Simulation summary

HSE06 predicts that the (1 0 0) facet of MgZn2S3 in Cmc2_1, No. 36 (film 5.8 angstroms in thickness) has an avg. NN distance rNN of 2.297 Å, a film thickness (nucleus to nucleus) of 4.179 Å and a minimum nearest-neighbour distance of 2.247 Å. PBEsol predicts that a (10-10) film of Au5Ag (about 9 Å thick ({11-20} on the underlying hexagonal axes), with Cu for the outermost Au) has an avg. NN distance rNN of 2.528 Å, a distance between the outermost atomic planes of 6.334 Å and a nearest-neighbour distance from a substitution site to the rest of the slab of 2.507 Å. r2SCAN predicts that the (110) surface of Ti5Nb in Amm2 (7.8 Å film) has an avg. NN distance rNN of 2.666 Å, a film thickness (nucleus to nucleus) of 6.490 Å and a minimum nearest-neighbour distance of 2.567 Å. r2SCAN gives the (1 1 0) facet of RuRhPt2Al4 in P4mm, No. 99 (film 8.7 angstroms in thickness) an avg. NN distance rNN of 2.523 Å, a film thickness (nucleus to nucleus) of 6.696 Å and a minimum nearest-neighbour distance of 2.415 Å.